Within r²SCAN, Ga<sub>3</sub>AlN<sub>4</sub> [P6<sub>3</sub>mc] (temperature: 500) is found to have a c-axis phonon thermal conductivity κ<sub>ph</sub> at T = 500 K (Boltzmann transport equation, r²SCAN meta-GGA) of 71.23 W m⁻¹ K⁻¹.